DFT results

Zn3Ga6SnGe2As3P9 in Cm by PBEsol -> ionisation energy of a hydrogen-like donor 15.3 meV, effective Bohr radius of a hydrogenic donor 33.0 Å, static relative permittivity εr screening a point charge 14.2
SrSi7N10 in Pc by r2SCAN -> ionisation energy of a hydrogen-like donor 49.76 meV, effective Bohr radius of a hydrogenic donor 11.0 Å, static relative permittivity εr screening a point charge 14.0
Mg2SbN3 in C2/c by r2SCAN -> ionisation energy of a hydrogen-like donor 7.7 meV, effective Bohr radius of a hydrogenic donor 41.2 Å, static relative permittivity εr screening a point charge 22.9
Hg3Zn2Be5Te10 in C222 by r2SCAN -> ionisation energy of a hydrogen-like donor 40.3 meV, effective Bohr radius of a hydrogenic donor 14.1 Å, static relative permittivity εr screening a point charge 12.3
chalcopyrite BeSnAs2 by r2SCAN -> ionisation energy of a hydrogen-like donor 29.6 meV, effective Bohr radius of a hydrogenic donor 17.7 Å, static relative permittivity εr screening a point charge 13.3
Ga2S3 in I-42d by r2SCAN -> ionisation energy of a hydrogen-like donor 41.7 meV, effective Bohr radius of a hydrogenic donor 17.9 Å, static relative permittivity εr screening a point charge 9.6
Tl2Mg2S3 in R-3m by r2SCAN -> ionisation energy of a hydrogen-like donor 37.1 meV, effective Bohr radius of a hydrogenic donor 12.0 Å, static relative permittivity εr screening a point charge 16.0
Mg14CdZnO16 in P4/mmm by r2SCAN -> ionisation energy of a hydrogen-like donor 47.45 meV, effective Bohr radius of a hydrogenic donor 12.8 Å, static relative permittivity εr screening a point charge 11.7